DFT results

[r2SCAN] tetragonal CsLiCl2 (P4/nmm, No. 129): density = 3.05 g/cm³, energy above competing phases = -4 meV/atom
[r2SCAN] rhombohedral neptunium trioxide (R-3c, No. 167): density = 7.02 g/cm³, energy above competing phases = 33 meV/atom, cohesive energy = 6.16 eV/atom